{"compound": "C12H25NO13", "space_group": "P1", "method": "r2SCAN + SOC", "spin-orbit-induced spin splitting in the valence band [meV]": 0.00, "SOC-induced conduction-band spin splitting [meV]": 0.00}
{"compound": "CsRbAuCl", "space_group": "R3m", "method": "r2SCAN + SOC", "spin-orbit-induced spin splitting in the valence band [meV]": 28, "SOC-induced conduction-band spin splitting [meV]": 0.00}
{"compound": "C20H26Cl6N6O4Pu", "space_group": "P-1", "method": "r2SCAN + SOC", "spin-orbit-induced spin splitting in the valence band [meV]": 0.00, "k-linear spin-splitting coefficient of the valence band [eV Å]": 0.00, "SOC-induced conduction-band spin splitting [meV]": 0.00, "CB spin-splitting coefficient α [eV Å]": 0.00}
{"compound": "BaSc4Si5O17", "space_group": "P21/m", "method": "r2SCAN + SOC", "spin-orbit-induced spin splitting in the valence band [meV]": 0.00, "k-linear spin-splitting coefficient of the valence band [eV Å]": 0.00, "SOC-induced conduction-band spin splitting [meV]": 0.00, "CB spin-splitting coefficient α [eV Å]": 0.00}
{"compound": "ordered MgSe0.8S0.2", "space_group": "Immm", "method": "r2SCAN + SOC", "spin-orbit-induced spin splitting in the valence band [meV]": 0.00, "k-linear spin-splitting coefficient of the valence band [eV Å]": 0.00, "SOC-induced conduction-band spin splitting [meV]": 0.00, "CB spin-splitting coefficient α [eV Å]": 0.00}
{"compound": "Sr4N2HI", "space_group": "R-3m", "method": "r2SCAN + SOC", "spin-orbit-induced spin splitting in the valence band [meV]": 0.00, "k-linear spin-splitting coefficient of the valence band [eV Å]": 0.00, "SOC-induced conduction-band spin splitting [meV]": 0.00, "CB spin-splitting coefficient α [eV Å]": 0.00}
{"compound": "Ba3Y2O6", "space_group": "Pbam", "method": "r2SCAN + SOC", "spin-orbit-induced spin splitting in the valence band [meV]": 0.00, "k-linear spin-splitting coefficient of the valence band [eV Å]": 0.00, "SOC-induced conduction-band spin splitting [meV]": 0.00, "CB spin-splitting coefficient α [eV Å]": 0.00}
{"compound": "Fr3RbF4", "space_group": "Cmmm", "method": "r2SCAN + SOC", "spin-orbit-induced spin splitting in the valence band [meV]": 0.00, "k-linear spin-splitting coefficient of the valence band [eV Å]": 0.00, "SOC-induced conduction-band spin splitting [meV]": 0.00, "CB spin-splitting coefficient α [eV Å]": 0.00}
{"compound": "Cs2TlLuF6", "space_group": "Fm-3m", "method": "r2SCAN + SOC", "spin-orbit-induced spin splitting in the valence band [meV]": 0.00, "k-linear spin-splitting coefficient of the valence band [eV Å]": 0.00, "SOC-induced conduction-band spin splitting [meV]": 0.00, "CB spin-splitting coefficient α [eV Å]": 0.00}
{"compound": "Ba2LaSbO6", "space_group": "R-3", "method": "r2SCAN + SOC", "spin-orbit-induced spin splitting in the valence band [meV]": 0.00, "k-linear spin-splitting coefficient of the valence band [eV Å]": 0.00, "SOC-induced conduction-band spin splitting [meV]": 0.00, "CB spin-splitting coefficient α [eV Å]": 0.00}
{"compound": "CsHf2(AsO4)3", "space_group": "R-3c", "method": "r2SCAN + SOC", "spin-orbit-induced spin splitting in the valence band [meV]": 0.00, "k-linear spin-splitting coefficient of the valence band [eV Å]": 0.00, "SOC-induced conduction-band spin splitting [meV]": 0.00, "CB spin-splitting coefficient α [eV Å]": 0.00}
{"compound": "ordered K0.5Li0.5YO2", "space_group": "Cmcm", "method": "r2SCAN + SOC", "spin-orbit-induced spin splitting in the valence band [meV]": 0.00, "k-linear spin-splitting coefficient of the valence band [eV Å]": 0.00, "SOC-induced conduction-band spin splitting [meV]": 0.00, "CB spin-splitting coefficient α [eV Å]": 0.00}
{"compound": "Ag2SnSeS2", "space_group": "Cmc21", "method": "r2SCAN + SOC", "spin-orbit-induced spin splitting in the valence band [meV]": 5, "k-linear spin-splitting coefficient of the valence band [eV Å]": 0.22, "SOC-induced conduction-band spin splitting [meV]": 3, "CB spin-splitting coefficient α [eV Å]": 0.32}
{"compound": "La2AuScTe5", "space_group": "Cmc21", "method": "r2SCAN + SOC", "spin-orbit-induced spin splitting in the valence band [meV]": 38, "k-linear spin-splitting coefficient of the valence band [eV Å]": 0.95, "SOC-induced conduction-band spin splitting [meV]": 0.00}
{"compound": "ordered Cs0.5Li0.5YS2", "space_group": "Cmcm", "method": "r2SCAN + SOC", "spin-orbit-induced spin splitting in the valence band [meV]": 0.00, "k-linear spin-splitting coefficient of the valence band [eV Å]": 0.00, "SOC-induced conduction-band spin splitting [meV]": 0.00, "CB spin-splitting coefficient α [eV Å]": 0.00}
{"compound": "tellurium disulfide (TeS2)", "space_group": "Pbcn", "method": "r2SCAN + SOC", "spin-orbit-induced spin splitting in the valence band [meV]": 0.00, "k-linear spin-splitting coefficient of the valence band [eV Å]": 0.00, "SOC-induced conduction-band spin splitting [meV]": 0.00, "CB spin-splitting coefficient α [eV Å]": 0.00}
{"compound": "K2ThBr8", "space_group": "C2/m", "method": "r2SCAN + SOC", "spin-orbit-induced spin splitting in the valence band [meV]": 0.00, "k-linear spin-splitting coefficient of the valence band [eV Å]": 0.00, "SOC-induced conduction-band spin splitting [meV]": 0.00, "CB spin-splitting coefficient α [eV Å]": 0.00}
{"compound": "K2NaAgCl4", "space_group": "Imma", "method": "r2SCAN + SOC", "spin-orbit-induced spin splitting in the valence band [meV]": 0.00, "k-linear spin-splitting coefficient of the valence band [eV Å]": 0.00, "SOC-induced conduction-band spin splitting [meV]": 0.00, "CB spin-splitting coefficient α [eV Å]": 0.00}
{"compound": "SnCl2·2H2O", "space_group": "P21/c", "method": "r2SCAN + SOC", "spin-orbit-induced spin splitting in the valence band [meV]": 0.00, "k-linear spin-splitting coefficient of the valence band [eV Å]": 0.00, "SOC-induced conduction-band spin splitting [meV]": 0.00, "CB spin-splitting coefficient α [eV Å]": 0.00}
{"compound": "C10H20Cl2N4Pd", "space_group": "P21/c", "method": "r2SCAN + SOC", "spin-orbit-induced spin splitting in the valence band [meV]": 0.00, "k-linear spin-splitting coefficient of the valence band [eV Å]": 0.00, "SOC-induced conduction-band spin splitting [meV]": 0.00, "CB spin-splitting coefficient α [eV Å]": 0.00}
{"compound": "RbYSe2", "space_group": "R-3m", "method": "r2SCAN + SOC", "spin-orbit-induced spin splitting in the valence band [meV]": 0.00, "k-linear spin-splitting coefficient of the valence band [eV Å]": 0.00, "SOC-induced conduction-band spin splitting [meV]": 0.00, "CB spin-splitting coefficient α [eV Å]": 0.00}
{"compound": "Rb2AgIrCl6", "space_group": "Fm-3m", "method": "r2SCAN + SOC", "spin-orbit-induced spin splitting in the valence band [meV]": 0.00, "k-linear spin-splitting coefficient of the valence band [eV Å]": 0.00, "SOC-induced conduction-band spin splitting [meV]": 0.00, "CB spin-splitting coefficient α [eV Å]": 0.00}
{"compound": "dipotassium sodium citrate (C6H5K2NaO7)", "space_group": "P-1", "method": "r2SCAN + SOC", "spin-orbit-induced spin splitting in the valence band [meV]": 0.00, "k-linear spin-splitting coefficient of the valence band [eV Å]": 0.00, "SOC-induced conduction-band spin splitting [meV]": 0.00, "CB spin-splitting coefficient α [eV Å]": 0.00}
{"compound": "Cs3Sb2Br3Cl6", "space_group": "P-3m1", "method": "r2SCAN + SOC", "spin-orbit-induced spin splitting in the valence band [meV]": 0.00, "k-linear spin-splitting coefficient of the valence band [eV Å]": 0.00, "SOC-induced conduction-band spin splitting [meV]": 0.00, "CB spin-splitting coefficient α [eV Å]": 0.00}